- Pb4SSe3 (Cmmm): r2SCAN+rVV10 cell volume per atom 28.3 Å³ per atom
- InAlSe₂ (C2/c): DFT-PBEsol computed Eg 0.00 eV
- InGa₃Sb₂As₂ (R3m), at 8 GPa: DFT-r2SCAN Hill shear modulus 36.49 GPa, Hill-averaged Young's modulus 96.80 GPa, C11 149.2 GPa, C12 66.34 GPa, C13 60.29 GPa, C33 163.5 GPa
- V₂FeNi₃ (P4/mmm): DFT-PBEsol density of states within about 0.2 eV of the Fermi energy 0.847 states/eV per atom, near-EF spin polarization -2.11 %, largest atomic spin magnetic moment 2.427 μB
- Cr₂B₃ (Cmcm), under +2.4% shear between [100] and [001]: DFT-r2SCAN density of states within about 0.2 eV of the Fermi energy 0.583 states/eV per atom, strain-induced change in total energy 3.284 meV per atom, shear stress τ 5.678 GPa
- Au₇Ag₂In₂ (C2/m): MACE-MPA-0 (machine-learned potential) ΔHf -0.08 eV per atom
- MoW₂C (Cmcm): PET-OMat-S (machine-learned potential) (remark: without LO-TO splitting) top zone-centre optical mode 558 1/cm
- CsKCuBrCl₆ (P4₂/mmc): MACE-MPA-0 (machine-learned potential) ΔHf -1.12 eV per atom
- SrPd4O8 (R-3m), -1.5% biaxial strain in the (0001) plane: BEEF-vdW cell volume per atom 15.5 Å³ per atom
- HfZr2VN4 (C2), no spin: DFT-PBEsol density of states within about 0.4 eV of the Fermi energy 0.483 states/eV per atom, ΔE with respect to the FM-initialized state 19.22 meV per V atom
- SrCaSiO4 (Cmcm): DFT-PBEsol static relative permittivity 17.0
- Al₆AsP₅ (Cm), -1% [001] uniaxial strain: LAK harmonic average of the effective mass of holes over crystal directions 0.404 mₑ
- Ag₂CrSe₂F (Pmmn), ferromagnetic (010) sheets with alternating magnetization: DFT-PBEsol magnetic moment per atom 0.00 Bohr magnetons per atom
- TiPtAl2 (P4/mmm): mBEEF ΔHf -0.83 eV per atom
- CsMnSb (P4/nmm), on the lattice of RbMnSb: GW (G0W0@HSE06) computed Eg 1.13 eV
- Mn₂Fe₂Co₃ (R3m): MEAM (force field) Hill shear modulus 61.58 GPa, Hill-averaged Young's modulus 166.0 GPa, C11 275.0 GPa, C12 132.4 GPa, C13 129.8 GPa, C33 306.5 GPa